HSE06 (relaxed in HSE06) gives F interstitial in amorphous In-Ga-Zn-O (In:Ga:Zn = 2:2:1) (site where it relaxes to a fluoride ion in the -1 charge state, d(F–Zn) = 2.05 Å, d(F–In) = 2.25, 2.30 Å, EF = EC, μ_F = ½E(F2)) (remark: a learned potential made the glass; not checked against measurements; one site in one model) a defect formation energy E^f[X^q] for q = -1 of -3.89 eV.